ZnIn2GeAs4 in I-42m / GGA-PBEsol / calculated energy band gap: 0.00 eV
copper(I) dicyanamide in Cmcm / LDA / calculated energy band gap: 2.41 eV